Computed values

Formula	Space group	System	Functional	Remark	Result
cubic ZnS	-	Sc_Zn center	HSE	-	d_NN(Sc–S) at q = +1 2.41 Å; displacement of Sc from the lattice site in charge state +1 0.06 Å; d_NN(Sc–S) at q = 0 2.48 Å; displacement of Sc from the lattice site in charge state 0 0.03 Å
amorphous In-Ga oxide (In:Ga = 1:2)	-	O atom (bonded to 1 In and 2 Ga; 3.11 Å from the defect) at interstitial H (charge +1; as a hydroxyl; nearest metals Ga at 2.5 Å, In at 2.9 Å, In at 2.9 Å, Ga at 3.0 Å and Ga at 3.2 Å)	r²SCAN	such values missed their lab check; a learned potential made the glass; the structure isn't a minimum in HSE06	¹⁷O quadrupolar coupling constant C_Q 3.92 MHz; electric field gradient asymmetry parameter 0.45
nitrogen on the silicon site near the SiO2/silicon(001) interface	-	site with 4 bonded Si neighbours, 1.4 Å into Si from interface 2	HSE	one site in one model; this method missed its lab check	vertical charge transition level above the Si VBM (charge +1 → 0) 0.36 eV; Franck-Condon relaxation energy in charge state 0 after the vertical transition from +1 0.19 eV; vertical charge transition level above the Si VBM (charge 0 → +1) -0.08 eV; Franck-Condon relaxation energy in charge state +1 after the vertical transition from 0 0.25 eV; 1D configuration coordinate offset ΔQ, charge states +1/0 2.0 amu^½ Å
Al	Fm-3m	uniaxial tension along [111] superimposed on a constant hydrostatic pressure of 8 GPa, other stress components relaxed, stress and strain relative to the hydrostatic state	r²SCAN	past the first instability in r2SCAN	lowest phonon frequency at 17.5% tensile strain (small-supercell wavevectors, translational modes excluded, negative if imaginary) -0.48 THz
perovskite cell of 8 BaTiO3 units with co-substitution of 4 Ba by Nd and 4 Ti by Al	-	Cc structure, single quasi-random supercell, no applied stress, pseudo-cubic axes a, b, c from shortest to longest	r²SCAN+rVV10	not checked against measurements; includes local shifts around the defects	average polar displacement of Ti along a 0.001 Å; average Ti polar off-centering along b 0.001 Å; average polar displacement of Ti along c 0.005 Å; ionic polarization calculated from formal charges 0.9 μC/cm²
Y,H-codoped t-ZrO2 (P42/nmc) with 6.25% Y on the cation sublattice and 3.12% H on the anion sublattice	-	zero external stress, random alloy modelled by one Zr30Y2O62H2 SQS	r²SCAN	not checked against measurements	direction-averaged optical permittivity 5.04
otherwise clean InAs(110)	-	reaction H* + H* → H2(g) (recombinative desorption) at two top atoms that face each other across a trough (In-H and As-H), 1.57 nm² cell	transition-state theory on HSE06-D3(BJ)//r²SCAN+rVV10	r2SCAN+rVV10 missed its lab check on barriers	log10 of the rate coefficient for crossing the barrier, in s⁻¹, at 400 °C 8.1; log10 of the rate coefficient for crossing the barrier, in s⁻¹, at 550 °C 8.9; log10 of the rate coefficient for crossing the barrier, in s⁻¹, at 700 °C 9.5
rock-salt MgO	-	Cr_Mg center, charge +2, spin 1, about C2h symmetry, nucleus: O with 6 Mg at 2.09 to 2.12 Å, 3.62 Å from the atom with the most spin, mean of 4 alike	HSE	-	a_iso(¹⁷O) -0.23 MHz; anisotropic ¹⁷O hyperfine coupling constant b (A∥ = a + 2b) -0.21 MHz; electric quadrupole interaction constant eQV_zz/h of O-17 -0.09 MHz; spin-up minus spin-down electron count in the atom's Voronoi cell 0.000 electrons
Ir(111), with a quarter layer of O in fcc hollows (2×2)	-	F atom (bonded to C; one of 2 alike) of intact adsorbed CF3, coverage 0.98 per nm²	PBEsol ΔSCF on r²SCAN+rVV10 geometries	its lab check passed, but had no case like this; a bond of the surface opens	F 1s binding energy (referenced to the Fermi level, calibrated to one measured line) 686.69 eV
aqueous conversion of [Zr(C2H5O2)(OH)(H2O)5]²⁺ (distorted capped octahedral, singlet, ligand bound by 1 alcohol O, protonated at alcohol O) to [Zr(C2H6O2)(OH)2(H2O)4]²⁺ (pentagonal bipyramidal, singlet, ligand bound by 1 alcohol OH, protonated at alcohol O and coordinated alcohol O)	-	balanced by liquid water; ligand, in any protonation state: ethylene glycol	LC-ωPBE-D3(BJ)/SMD//B3LYP-D4 with no outer waters	not checked against measurements	change in standard Gibbs free energy at 25 °C 10.7 kJ/mol
amorphous In-Zn-O with In:Zn = 1:5	-	O atom (bonded to 4 Zn; 3.49 Å from the defect) at interstitial H (charge -1; as a hydroxyl; nearest metals Zn at 2.4 Å, Zn at 2.6 Å, Zn at 2.7 Å, Zn at 2.9 Å and Zn at 3.0 Å)	r²SCAN	not checked against measurements; a learned potential made the glass; it may ionize in a larger cell; metals trap two of the electrons, and in HSE06 such forms are almost never as stable as charge +1; without the cell's charged background, about 0.2 eV higher per unit of positive charge; with the core hole its sign may differ	initial-state ΔBE(O 1s) vs. the O mean in the defect-free film 0.24 eV; initial-state O 1s core-level shift (CLS) from the same atom's binding energy in the pristine structure 0.08 eV
Ru	P63/mmc	Mn-H pair (Mn on Ru's site and interstitial H), 96-site supercell, 3.55 Å apart, sharing 2 host neighbours, H beside 6 Ru	RPBE on rescaled r²SCAN geometries	not checked against measurements; the functionals find different magnetic states	E_b (positive if bound) 0.007 eV